r2SCAN with HSE06 band edges predicts that crystalline NbScN2 on amorphous ZrO2 with 7 O/nm² between them (remark: a learned potential made the glass; doubtful) has a p-type Schottky barrier height of 3.248 eV.

HSE06 + spin-orbit coupling gives the ZnxCd1−xSe (x = 0.6875)/Zn0.875Cd0.125S0.75Te0.25 interface, strained to GaAs (001) a CBO (Zn0.875Cd0.125S0.75Te0.25 − Zn0.6875Cd0.3125Se) of 0.311 eV, a VBO (Zn0.6875Cd0.3125Se − Zn0.875Cd0.125S0.75Te0.25) of -0.098 eV, a calculated band gap of Zn0.6875Cd0.3125Se of 1.890 eV and a calculated band gap of Zn0.875Cd0.125S0.75Te0.25 of 2.103 eV.

r2SCAN+rVV10 gives rhombohedral chromium germanium telluride (0001) with an orthorhombic Nb2B3(010) overlayer a shortest interatomic distance across the interface of 2.78 Å and an interfacial dipole of -0.51 eV.

r²SCAN predicts that NiAl(001)/GaAs(001) interface with Ge substituted for Ga (1.56×10¹⁴ atoms/cm²) (remark: an idealized interface; this method failed its lab check on Si and Ge) has an E_rel (Ga site, GaAs interior, main interface site = 0) of 0.66 eV, an energy at the Ga site in the sixth atomic layer of GaAs relative to the main interface site of 0.49 eV, a ΔE vs. main interface site (Ga site, GaAs atomic layer 4) of 0.31 eV and an energy change on moving the impurity from the main interface site to the Ga site in the second atomic layer of GaAs of 0.00 eV.

r2SCAN with HSE06's opening predicts that amorphous SiO2/largely crystalline HfO2 with an oxide layer of 50% In and 50% U (remark: a learned potential made the glass) has a calculated electronic band gap of the slab model of 2.859 eV.

r2SCAN+rVV10 with HSE06 band edges predicts that the cubic SiC2N4(110)/tetragonal zinc germanium phosphide (110) interface has a VBO (SiC2N4 − ZnGeP2) of -2.65 eV and a CBO (SiC2N4 − ZnGeP2) of 1.05 eV.

r2SCAN+rVV10 gives SrO-terminated cubic perovskite-type strontium titanate (001) with a strontium(111) overlayer an interface spacing of 2.35 Å.

r2SCAN with hybrid band edges gives a 4H-SiC channel with an a-Al0.6Hf0.4O1.7 dielectric (remark: a learned potential made the glass) a VBO (4H-SiC − Al0.6Hf0.4O1.7) of 2.729 eV.

r2SCAN with HSE06 band edges gives an Y3Si5/silicon(100) Schottky junction, with interfacial O (remark: this method failed its lab check) an n-type Schottky barrier height of 0.50 eV and a p-type Schottky barrier height of 0.62 eV.

r2SCAN+rVV10 with HSE06 band edges gives the cubic scandium oxide (110)/cubic Ca3SnO(110) interface a VBO (Sc2O3 − Ca3SnO) of -4.82 eV and a CBO (Sc2O3 − Ca3SnO) of 0.63 eV.

HSE06 gives S substituting for Si at the PtSi(001)/Si(001) interface (0.84×10¹⁴ atoms/cm²) (remark: another sort of site lies lower; the reference site may not be converged; an idealized interface; the same calculation in r2SCAN failed its lab check) an energy of segregation from the silicon interior to the interface of -2.20 eV, an interface segregation energy with respect to a bulk-like site in PtSi of -2.93 eV and a solute partitioning energy from silicon into PtSi of 0.73 eV.

r²SCAN predicts that amorphous Sc0.7Zr0.3O1.65 on In2AsP (remark: a learned potential made the glass; this method failed its lab check) has a volumetric mass density of the gate dielectric of 4.135 g/cm³ and an insulator ε∞ of 4.194.

r2SCAN+rVV10 predicts that cubic indium arsenide (110) with an orthorhombic Pd3B(001) overlayer has a shortest interatomic distance across the interface of 2.07 Å and an interfacial dipole of 0.49 eV.

r2SCAN+rVV10 gives α-AlAsO4(0001) with a hexagonal aluminum diboride (0001) overlayer (remark: this method failed a lab check: work of separation) a separation work of 1.13 J/m2.

HSE06 + spin-orbit coupling predicts that the AlAs1−xSbx (x = 0.3125)/InxAl1−xAs (x = 0.25) interface, strained to InP (001) has a CBO (In0.25Al0.75As − AlAs0.6875Sb0.3125) of 0.003 eV, a VBO (AlAs0.6875Sb0.3125 − In0.25Al0.75As) of 0.227 eV, a calculated band gap of AlAs0.6875Sb0.3125 of 1.523 eV and a calculated band gap of In0.25Al0.75As of 1.753 eV.

r2SCAN+rVV10 with HSE06 band edges predicts that 1L-tungsten ditelluride/1L-WSeTe has a CBO (WTe2 − WSeTe) of -0.388 eV.

r2SCAN+rVV10 with HSE06 band edges predicts that the orthorhombic lead chloride (001)/orthorhombic molybdenum trioxide (100) interface has a VBO (PbCl2 − MoO3) of 2.22 eV.

HSE06 + spin-orbit coupling predicts that the magnesium sulfide/AlAs0.1875P0.625Sb0.1875 interface, strained to Si0.125Ge0.875 (110) (remark: this method failed a lab check: barrier for electrons) has a CBO (AlAs0.1875P0.625Sb0.1875 − MgS) of -0.433 eV.

r2SCAN+rVV10 with HSE06 band edges predicts that zinc-blende aluminum antimonide (100) contacted by orthorhombic chromium monoboride (010) (remark: this method failed a lab check: a barrier's change between two metals on one substrate) has an n-type Schottky barrier height of 0.85 eV and a p-type Schottky barrier height of 0.71 eV.

r2SCAN with HSE06 band edges predicts that a TiAl2/c-BN(001) Schottky junction (remark: this method failed its lab check) has an n-type Schottky barrier height of 2.80 eV and a p-type Schottky barrier height of 2.99 eV.

r2SCAN+rVV10 gives tetragonal Zr3GeO8(101) with a MAX-phase Ti2GaN(0001) overlayer (remark: this method failed a lab check: work of separation) a separation work of 3.01 J/m2.

r2SCAN+rVV10 gives MoSi2-type TaNi2(001) with a tetragonal Ti5Si4(001) overlayer a separation work of 4.18 J/m2, a shortest interatomic distance across the interface of 2.15 Å and a V_CPD of -0.79 eV.

a dielectric-dependent hybrid + spin-orbit coupling gives the β-(AlxGa1−x)2O3 (x = 0.125)/β-AlInxGa1−xO3 (x = 0.25) interface, strained to β-Ga2O3 (001) (remark: this method failed a lab check: barrier for holes) a VBO (β-Al0.25Ga1.75O3 − β-AlIn0.25Ga0.75O3) of 0.113 eV.

r2SCAN with HSE06 band edges predicts that a Ni2Ga3/O-terminated diamond(111) Schottky junction (remark: this method failed its lab check) has an n-type Schottky barrier height of 4.22 eV and a p-type Schottky barrier height of 1.08 eV.

r2SCAN with HSE06 band edges gives a Pd3Os gate on a-SiO2 (remark: a learned potential made the glass; doubtful) a p-type Schottky barrier height of 4.626 eV.

HSE06 with r2SCAN's spin-orbit shift gives 1L-tungsten ditelluride/1L-PtSSe a calculated band gap of PtSSe of 2.111 eV and a calculated band gap of WTe2 of 1.139 eV.

r2SCAN+rVV10 with HSE06 band edges gives trigonal CaZn2As2(0001) contacted by fcc silver(110) (remark: this method failed a lab check: a barrier's change between two metals on one substrate) an n-type Schottky barrier height of 0.77 eV and a p-type Schottky barrier height of 0.45 eV.

r2SCAN+rVV10 predicts that bilayer ZrI2 has an interfacial work of separation of 0.24 J/m2, an in-plane interlayer spring constant per unit area (k∥) of 8.4 GPa/nm and a gap between the layers' outermost nuclei of 3.115 Å.

r2SCAN+rVV10 with HSE06 band edges predicts that the tetragonal copper indium sulfide (110)/cubic zinc selenide (110) interface (remark: this method missed its lab check) has a CBO (CuInS2 − ZnSe) of -0.79 eV.

r2SCAN+rVV10 with HSE06 band edges gives P63/mmc BaAgP(10-10) on I-43d Th3P4(100) a VBO (BaAgP − Th3P4) of 0.80 eV and a CBO (BaAgP − Th3P4) of 0.99 eV.

r2SCAN+rVV10 predicts that rhombohedral RbLaS2(0001) with a tetragonal Pd4Se(110) overlayer (remark: this method failed a lab check: work of separation) has a separation work of 0.99 J/m2.

r2SCAN with HSE06 band edges predicts that a Rh2Sb/SiGe(100) Schottky junction (remark: this method failed its lab check) has an n-type Schottky barrier height of 0.80 eV and a p-type Schottky barrier height of 0.24 eV.